{"formula": "the aqueous cleavage of the Si-H bond of SiH(NH2)2-H (a cluster model of hydrogen-rich nitride or polysilazane) by F⁻", "case": "3 further explicit waters, etchant at 1 mol/L, associative path", "xc": "ωB97M-V/SMD//B3LYP-D4", "remark": "this method missed its lab check", "G_rel of intermediate 3 (bond cleaved, new substituent on the central atom, 25 °C, zero at isolated reactants) [kJ mol⁻¹]": 29.2, "G(TS4) − G(separated reactants) for Si–N cleavage with H transfer at 25 °C [kJ mol⁻¹]": 37.6, "free energy of the product complex with respect to the isolated reactants at 25 °C [kJ mol⁻¹]": -48.7}
{"formula": "the aqueous cleavage of the Si-N bond of Si(NH2)2(OH)-N(SiH3)2 (a cluster model of silicon nitride) by HF2⁻ with NH4⁺", "case": "3 further explicit waters, etchant at 1 mol/L, its parts already together, associative path", "xc": "r²SCAN-D4/SMD//B3LYP-D4", "remark": "this method missed its lab check", "Gibbs energy of the third reaction intermediate (adduct) minus the summed Gibbs energies of the individual reactants at 25 °C [kJ mol⁻¹]": -65.4, "ΔG(isolated reactants → H-transfer TS4) at 25 °C [kJ mol⁻¹]": -18.8, "Gibbs free energy of the fourth intermediate (adduct) relative to the separated reactants at 25 °C [kJ mol⁻¹]": -20.7, "G_rel (TS5, H transfer, 25 °C, zero at separated reactants) [kJ mol⁻¹]": 1.4, "free-energy difference at 25 °C (fifth intermediate, an adduct, minus separated reactants) [kJ mol⁻¹]": -7.9, "Gibbs energy of the sixth activated complex (Si-N cleavage) minus the summed Gibbs energies of the isolated reactants at 25 °C [kJ mol⁻¹]": 6.5}
{"formula": "Si-N bond-breaking reaction in wet etching of silicon nitride by aqueous H3PO4 plus H3O⁺ (cluster model Si(NHSiH3)(NH2)2-NHSiH3)", "case": "explicit solvation by 3 extra waters, 1 molar etchant in preassociated form, associative channel", "xc": "PBE0-D3(BJ)/SMD//B3LYP-D4", "remark": "this method missed its lab check", "Gibbs energy of the third reaction intermediate (adduct) minus the summed Gibbs energies of the individual reactants at 25 °C [kJ mol⁻¹]": -63.1, "Gibbs free energy change at 25 °C on going from the separated reactants to transition state 4 (breaking of the Si-N bond) [kJ mol⁻¹]": -44.3, "free energy of the product complex with respect to the isolated reactants at 25 °C [kJ mol⁻¹]": -120.1}
{"formula": "cleavage of the Si-N bond of Si(NH2)2-NH in ring Si(NH2)2NH(SiH2NH)3, a cluster model of silicon nitride, by HF plus H3O⁺ in water", "case": "explicit solvation by 3 extra waters, 1 molar etchant in preassociated form, associative channel", "xc": "ωB97M-V/SMD//B3LYP-D4", "remark": "this method missed its lab check", "Gibbs energy of the third reaction intermediate (adduct) minus the summed Gibbs energies of the individual reactants at 25 °C [kJ mol⁻¹]": -77.5, "ΔG(TS4) vs. separated reactants (Si-F formation, 25 °C) [kJ mol⁻¹]": -41.4, "Gibbs free energy of the fourth intermediate (adduct) relative to the separated reactants at 25 °C [kJ mol⁻¹]": -129.2, "free-energy difference at 25 °C (fifth transition state, with Si–N cleavage, minus separated reactants) [kJ mol⁻¹]": -85.9, "free energy of the product complex with respect to the isolated reactants at 25 °C [kJ mol⁻¹]": -141.7}
{"formula": "aqueous cleavage of the Sn-O bond of Sn(CH3)(OH)2-OSn(OH)2CH3 (a cluster model of a tin-oxo resist) by HF2⁻ with NH4⁺", "case": "microsolvated by 3 additional H2O, c(preassociated etchant) = 1 mol/L, entering ligand first adds to the metal center", "xc": "PBE0-D3(BJ)/SMD//B3LYP-D4", "remark": "this method missed its lab check; includes the metal's uptake of water; the metal may hold too few waters; forms with a further bridge, which can be much lower, were left out", "Gibbs free energy of the third intermediate (bond intact, new non-water ligand on the metal) relative to the separated reactants at 25 °C [kJ mol⁻¹]": -51.0, "Gibbs free energy change at 25 °C on going from the separated reactants to transition state 4 (breaking of the Sn-O bond) [kJ mol⁻¹]": -26.1, "free energy of the product complex with respect to the isolated reactants at 25 °C [kJ mol⁻¹]": -43.6}
{"formula": "cleavage of the Si–N bond of the silicon nitride cluster model Si(NH2)2(OH)-NHSiH3 by H3PO4 in aqueous solution", "case": "extra explicit waters: 6, etchant: 1 M, mechanism: associative", "xc": "ωB97M-V/C-PCM//B3LYP-D4", "remark": "this method missed its lab check", "Gibbs energy of the third reaction intermediate (adduct) minus the summed Gibbs energies of the individual reactants at 25 °C [kJ mol⁻¹]": -21.9, "ΔG(isolated reactants → H-transfer TS4) at 25 °C [kJ mol⁻¹]": -21.3, "Gibbs free energy of the fourth intermediate (adduct) relative to the separated reactants at 25 °C [kJ mol⁻¹]": -28.2, "Gibbs free energy of the fifth transition state (2 H transfers) relative to the separated reactants at 25 °C [kJ mol⁻¹]": -13.6, "free-energy difference at 25 °C (fifth intermediate, an adduct, minus separated reactants) [kJ mol⁻¹]": -56.6, "Gibbs energy of the sixth activated complex (Si-N cleavage) minus the summed Gibbs energies of the isolated reactants at 25 °C [kJ mol⁻¹]": -38.4}
{"formula": "HF2⁻-mediated Si–N bond breaking in the Si(NH2)2F-NHSiH3 cluster model of silicon nitride in water", "case": "extra explicit waters: 6, etchant: 1 M, mechanism: associative", "xc": "LC-ωPBE-D3(BJ)/SMD//B3LYP-D4", "remark": "this method missed its lab check", "Gibbs energy of the third reaction intermediate (adduct) minus the summed Gibbs energies of the individual reactants at 25 °C [kJ mol⁻¹]": -47.6, "Gibbs free energy change at 25 °C from the separated reactants to transition state 4 (in which 2 H transfers occur) [kJ mol⁻¹]": -18.0, "Gibbs free energy of the fourth intermediate (adduct) relative to the separated reactants at 25 °C [kJ mol⁻¹]": -24.6, "free-energy difference at 25 °C (fifth transition state, with Si–N cleavage, minus separated reactants) [kJ mol⁻¹]": 0.2}
{"formula": "OH⁻-mediated Si–N bond breaking in the SiF3-NHSiH3 cluster model of silicon nitride in water", "case": "extra explicit waters: 6, etchant: 1 M, mechanism: associative", "xc": "ωB97M-V/SMD//B3LYP-D4", "remark": "this method missed its lab check", "Gibbs energy of the third reaction intermediate (adduct) minus the summed Gibbs energies of the individual reactants at 25 °C [kJ mol⁻¹]": -80.1, "Gibbs free energy change at 25 °C on going from the separated reactants to transition state 4 (breaking of the Si-N bond) [kJ mol⁻¹]": -70.1, "free energy of the product complex with respect to the isolated reactants at 25 °C [kJ mol⁻¹]": -98.4}
{"formula": "F⁻-induced Si–N bond scission in Si(NH2)3-NH2 (a cluster representing silicon nitride) in water", "case": "extra explicit waters: 3, etchant: 1 M, mechanism: associative", "xc": "r²SCAN-D4/SMD//B3LYP-D4", "remark": "this method missed its lab check", "Gibbs energy of the third reaction intermediate (adduct) minus the summed Gibbs energies of the individual reactants at 25 °C [kJ mol⁻¹]": 28.1}
{"formula": "the aqueous cleavage of the Ta-O bond of TaO(OH)2-OTaO(OH)2 (a cluster model of Ta2O5) by H3PO4", "case": "4 further explicit waters, etchant at 1 mol/L, a path on which the metal first binds the new group", "xc": "ωB97M-V/SMD//B3LYP-D4", "remark": "this method missed its lab check; includes the metal's uptake of water; the metal may hold too few waters; forms with a further bridge, which can be much lower, were left out", "Gibbs free energy of the third intermediate (bond intact, new non-water ligand on the metal) relative to the separated reactants at 25 °C [kJ mol⁻¹]": -110.1, "Gibbs free energy change at 25 °C on going from the separated reactants to transition state 4 (breaking of the Ta-O bond) [kJ mol⁻¹]": -65.1, "free energy of the product complex with respect to the isolated reactants at 25 °C [kJ mol⁻¹]": -94.9}
{"formula": "water attack facilitated by NH3(aq) on the SiN_x model cluster Si(NH2)F2-NHSiH3 with rupture of the Si–N bond", "case": "extra explicit waters: 3, etchant: 1 M, mechanism: associative", "xc": "LC-ωPBE-D3(BJ)/SMD//B3LYP-D4", "remark": "this method missed its lab check", "Gibbs energy of the third reaction intermediate (adduct) minus the summed Gibbs energies of the individual reactants at 25 °C [kJ mol⁻¹]": -4.2, "Gibbs free energy of the fourth intermediate (adduct) relative to the separated reactants at 25 °C [kJ mol⁻¹]": -8.7, "free-energy difference at 25 °C (fifth intermediate, an adduct, minus separated reactants) [kJ mol⁻¹]": -34.9, "Gibbs energy of the sixth activated complex (Si-N cleavage) minus the summed Gibbs energies of the isolated reactants at 25 °C [kJ mol⁻¹]": -13.9, "free energy of the product complex with respect to the isolated reactants at 25 °C [kJ mol⁻¹]": -47.5}
{"formula": "wet-etch step in which H3PO4 in water breaks the Zr-O bond of the ZrO2 cluster model Zr(OH)3-OZr(OH)3", "case": "2 additional explicit waters, etchant concentration 1 mol/L, via initial coordination of the entering group to the metal", "xc": "ωB97M-V/C-PCM//B3LYP-D4", "remark": "this method missed its lab check; includes the metal's uptake of water; the metal may hold too few waters; forms with a further bridge, which can be much lower, were left out", "Gibbs free energy of the third intermediate (bond intact, new non-water ligand on the metal) relative to the separated reactants at 25 °C [kJ mol⁻¹]": -180.6, "Gibbs free energy change at 25 °C on going from the separated reactants to transition state 4 (breaking of the Zr-O bond) [kJ mol⁻¹]": -109.7, "free energy of the product complex with respect to the isolated reactants at 25 °C [kJ mol⁻¹]": -109.7}